Simulation summary

With PET-OMAD-S (machine-learned potential), we obtain for orthorhombic BaCuGa2 (space group Cmcm, No. 63) a frequency of the lowest Γ-point optical mode (negative values denote imaginary frequencies) of 55.43 cm-1.
With DFT-PBEsol, we obtain for hexagonal YZnPb (space group P6_3/mmc, No. 194) (-2.25% equibiaxial strain in (11-20), other strain components zero) a theoretical bandgap energy of 0.00 eV.
Calculations on orthorhombic TaRhCoPt (space group Pmmm, No. 47) (uniaxial strain ε = -1% along [001]) with DFT (LDA) yield a mean atomic volume of 13.4 Å^3/atom.
Calculations on tetragonal V7Li (space group I4/mmm, No. 139) with PET-OMAD-S (machine-learned potential) yield a frequency of the lowest Γ-point optical mode (negative values denote imaginary frequencies) of 103.5 cm-1.
With DFT-r2SCAN, we obtain for orthorhombic La3CeCu2O8 (space group Amm2, No. 38) (at a pressure of 6 GPa) (remark: doubtful: the average over energy may be far from the value at the Fermi level itself, and can even change the other way) a near-Fermi-level density of states (DOS, window half-width ≈ 0.4 eV) of 0.499 states/eV per atom.
Calculations on Cu6TaVTe8 (space group P-4m2) (+1% biaxial strain in the (110) plane) with DFT-r2SCAN yield a reciprocal of the direction-averaged inverse hole effective mass of 0.436 m0, a strain energy per atom of 0.963 meV/atom and an average of the two in-plane principal stresses (tension taken as positive) of 0.675 GPa.
With DFT-HSE06, we obtain for monoclinic Ir7Ga3 (space group C2/m, No. 12) a theoretical bandgap energy of 0.00 eV.
Calculations on monoclinic Si2CO6 (space group C2, No. 5) (under biaxial strain of +1% in the (001) plane) with DFT-HSE06 yield a theoretical direct band gap of 8.256 eV.